Simulation summary

Calculations on ScAlO3 in Pm-3m with r²SCAN yield a formation energy of -3.21 eV per atom. With PBEsol, we obtain for Sr2H2O2ClBr in #156 a formation energy of -2.16 eV per atom. Calculations on niobium disulphide (NbS2) in #166 with r²SCAN+D3(BJ) yield a formation energy of -1.23 eV per atom. Measurements on NbS2 (phase not stated) find a formation enthalpy of -356 kJ/mol (298.15 K). With mBEEF, we obtain for TaNbIr6 in P-3m1 (2 + 2 superlattice) a formation energy of -0.70 eV per atom. Calculations on Ta3W3Au2 in #155 (m/n superlattice, m = 1, n = 1) with MS1 (remark: doubtful: it includes the strain energy of another functional's geometry) yield a formation energy of 0.07 eV per atom. Calculations on ZrTiSe2H2Br2 in #160 (m/n superlattice, m = 2, n = 2) with r²SCAN+D3(BJ) yield a formation energy of -1.24 eV per atom. With SevenNet-l3i5 (machine-learned potential), we obtain for Sc2GaS in #194 a formation energy of -1.21 eV per atom. With r²SCAN+D4, we obtain for ordered Cd0.75Mg0.25Se in #160 (remark: doubtful: it includes the strain energy of another functional's geometry) a formation energy of -0.92 eV per atom.